{"compound": "AgGaSTe", "space_group": "I212121", "system": "on the lattice of AgInSTe", "method": "r2SCAN-L", "calculated smallest valence-to-conduction band gap at the same k-point [eV]": 0.535}
{"compound": "Al2InNP2", "space_group": "Imm2, no. 44", "system": "pressure: 2 GPa", "method": "HSE06", "calculated smallest valence-to-conduction band gap at the same k-point [eV]": 1.857}
{"compound": "ZnVSrF6", "space_group": "P312, no. 149", "method": "PBEsol", "softest optical mode frequency at q = 0 (negative if unstable) [cm-1]": 91.30}
{"compound": "CdPb4Se5", "space_group": "I4/m, no. 87", "method": "PBEsol", "softest optical mode frequency at q = 0 (negative if unstable) [cm-1]": -33.07}
{"compound": "GeAlSbSe", "space_group": "P3m1, no. 156", "method": "r2SCAN+D3(BJ)", "remark": "doubtful", "directional harmonic mean hole mass ⟨1/mh*⟩⁻¹ [m_e]": 0.252}
{"compound": "B2NP", "space_group": "P-4m2, no. 115", "method": "WC", "directional harmonic mean hole mass ⟨1/mh*⟩⁻¹ [m_e]": 0.259}
{"compound": "Zn3Sc2Ge", "space_group": "R-3m, no. 166", "method": "HISS", "c33 [GPa]": 84.81, "c44 [GPa]": 66.98, "Poisson's ratio (Voigt–Reuss–Hill average)": 0.258, "polycrystalline longitudinal elastic wave velocity vl [km/s]": 5.067, "vt (polycrystal) [km/s]": 2.895, "θD^el [K]": 372.4}
{"compound": "MoV5", "space_group": "P-3m1, no. 164", "method": "r2SCAN", "density of states N(E) averaged over approximately EF ± 0.2 eV [states/eV per atom]": 1.391}
{"compound": "NaVTe3", "space_group": "C2221", "method": "PBEsol", "calculated Eg [eV]": 0.00}
{"compound": "Mg3Cd2Se5", "space_group": "I-4m2", "system": "on the lattice of Mg3Hg2Se5", "method": "r2SCAN", "softest optical mode frequency at q = 0 (negative if unstable) [cm-1]": 39.63}
{"compound": "Bi2PS", "space_group": "R-3m, no. 166", "method": "PBEsol", "formation energy [eV atom⁻¹]": -0.08}
{"compound": "ZrHf2C2", "space_group": "R-3m, no. 166", "method": "optB88-vdW", "density of states N(E) averaged over approximately EF ± 0.2 eV [states/eV per atom]": 0.506}